| Crystal | Symmetry | Case | Method | Remark | E_surf [J/m²] |
|---|---|---|---|---|---|
| Co2PtNi2 | I4/mmm | (110) surface plane, 5.5 Å film | HSE03 | doubtful: it includes the strain energy of another functional's geometry | 1.39 |
| Ta4W5 | P-3m1 | (10-10) surface plane, 3.9 Å film | EAM (force field) | - | 2.72 |
| CaIrNiP2 | I-4m2 | (100) surface, 9.9 Å film | optB88-vdW | - | 1.29 |
| La2Sb | P4/nmm | (101) surface plane, 4.1 Å film | HSE03 | doubtful: it includes the strain energy of another functional's geometry | 0.94 |
| Ru2Ni2Cu3 | R3m | (11-20) surface plane, 3.9 Å film | HSE06 hybrid DFT | doubtful: it includes the strain energy of another functional's geometry | 1.65 |
| ZrNb2Mo2 | Cmcm | (001) surface, 4.7 Å film | DFT (PBEsol) | - | 2.36 |
| ZrAuCu | I4mm | (100) surface plane, 3.4 Å film | HSE06 hybrid DFT | doubtful: it includes the strain energy of another functional's geometry | 1.75 |
| Sr2Fe2OSe2F2 | I4/mmm | (100) surface plane, 6.0 Å film | DFT (PBEsol) | - | 0.79 |
| TiNi3Zn2 | P4/mmm | (101) surface plane, 10.5 Å film | MACE-MPA-0 (machine-learned potential) | - | 1.84 |
| KAuS3 | C2/c | (001) surface, 6.9 Å film | PET-OMat-S (machine-learned potential) | - | 0.04 |
| ZrIrAs | Imm2 | (100) surface plane, 4.1 Å film | vdW-DF-cx | doubtful: it includes the strain energy of another functional's geometry | 1.91 |
| Ti2Bi | I4/mmm | (100) surface plane, 4.1 Å film | r2SCAN+SOC | doubtful: the cells may differ in a second way, such as a distortion that only some of them made, so their differences needn't come from the stated change | 1.30 |